Simulation summary

At the GGA-PBEsol level, Cd1 Ge1 K2 Se4 (I-42m) shows a lowest optical phonon at the zone centre (negative if imaginary) of 56.92 cm⁻¹, a mean electronic relative permittivity of 5.982, a long-wavelength refractive index (mean over directions) of 2.446 and a birefringence (extraordinary less ordinary index) of 0.366.

According to r2SCAN+D3(BJ), Hg1 S1 Se1 Zn1 (Cc) has a hole mass (harmonic mean over directions) of 0.183 m_e and an energy of mixing from Hg2SSe and Zn2SSe in the I-42d structure of 4.836 meV/atom.

At the r²SCAN level, Cu6 Se1 Te3 (R3) shows a volume of 19.1 Å³/atom.

According to HSE06, Bi1 Cd1 F1 Sr1 (P4/nmm) (+1% uniaxial strain parallel to [110]) has a theoretical band gap of 0.88 eV.

According to PET-MAD-S 1.6 (machine-learned potential), Ag2 Au1 F6 Na3 (C2/m) has an elastic Debye temperature of 158.6 K.

According to GGA-PBEsol, AlGe (Cmc21) has a density of states within about 0.2 eV of the Fermi level of 0.156 states/eV per atom, a mean Fermi velocity of 10.69 10⁵ m/s, a Drude plasma energy (mean over directions) of 5.312 eV and a resistivity times mean free path, ρλ (mean over directions) of 24.95 10⁻¹⁶ Ω m².

According to PET-OMat-S (machine-learned potential), ScAgCuIn (F-43m) has a bulk modulus of 89 GPa.

At the AM05 level, Cu1 Ga3 P2 Se2 (P-4m2) shows a lowest optical phonon at the zone centre (negative if imaginary) of 56.21 cm⁻¹.

According to rVV10, Ge2 I6 Mn1 (C2/m) has a lowest optical phonon at the zone centre (negative if imaginary) of 35.59 cm⁻¹.

According to PET-MAD-S 1.6 (machine-learned potential), Na1 P1 Sr1 (F-43m) has a shear modulus (Hill average) of 20.30 GPa, a Young's modulus (Hill average) of 51.03 GPa, an elastic constant C11 of 71.24 GPa, an elastic constant C12 of 16.84 GPa, an elastic constant C44 of 16.67 GPa and a Poisson's ratio (Hill average) of 0.257.

According to r²SCAN, Ni4AgSb (C2/m) (remark: without LO-TO splitting) has a highest zone-center phonon frequency of 246 cm-1.

According to GGA-PBEsol, C4 Mo1 Nb2 Ta1 (Pmmm) has an elastic Debye temperature of 687.4 K.

According to MACE-MPA-0 (machine-learned potential), Co3 Mn1 (Pm-3m) has a volume of 11.2 Å³/atom.

At the r²SCAN level, rock salt magnesium telluride ((111) biaxial strain, ε = +4.5%) shows a lowest optical phonon at the zone centre (negative if imaginary) of 102.3 cm⁻¹.

At the PET-OMat-S (machine-learned potential) level, Al2 Ca3 Se6 (R3) shows a formation energy of -1.35 eV/atom.

According to PET-OMat-S (machine-learned potential), V1 W1 (Fd-3m) ((111)-plane biaxial strain: +1.5%, cell clamped out of plane) has a lowest optical phonon at the zone centre (negative if imaginary) of 168.2 cm⁻¹.

At the GAM level, Ir1 Ti1 (Cmmm) (remark: without LO-TO splitting) shows a highest zone-center phonon frequency of 309 cm-1.

According to r2SCAN+SOC, Cu1 Mo1 Ru1 (I4mm) has a formation energy of 0.16 eV/atom.

At the r2SCAN+D3(BJ)-ATM level, Br1 Cl1 Li2 (I-42d) shows a mean electronic relative permittivity of 2.562, a long-wavelength refractive index (mean over directions) of 1.601 and a birefringence (extraordinary less ordinary index) of 0.001.

At the PBEsol+DMFT level, Mn1 Ta4 (P-1) shows a largest lasting moment of a d shell in the paramagnet of 0.149 μB, a largest instantaneous moment of a d shell of 1.831 μB and a mass enhancement of the quasiparticles of 1.049.

At the rev-vdW-DF2 level, Ge1 Ru1 (Pnma) shows a volume of 15.2 Å³/atom.

At the r2SCAN+D3(BJ) level, Sb3 Sc1 Se6 (R3m) shows a formation energy of -0.68 eV/atom.

At the LDA level, Ca1 Cl1 O6 Tl1 (P312) shows a theoretical band gap of 0.73 eV.

According to GGA-PBEsol, Ge3 Sn1 (R-3m) (+2% uniaxial strain parallel to [11-20]) has a lowest optical phonon at the zone centre (negative if imaginary) of 36.31 cm⁻¹.